First-principles data

[r²SCANh] CuV2S4 [Fd-3m, cubic]: magnetic moment = 0.4 μB per atom